DFT results

Within harmonic transition-state theory on optB88-vdW//rev-vdW-DF2, MoF5(a) + AlH3F(a) → MoHF5(a) + AlH2F(a) on a Mo(110) surface (remark: the same calculation in rev-vdW-DF2 missed its lab check on barriers; only an estimate, as no saddle converged; a reactant or product has no intact minimum) is found to have a log₁₀(k_−1/s⁻¹), reverse step, per site with θ = 1 for each reacting adsorbate, T = 300 °C of 3.0.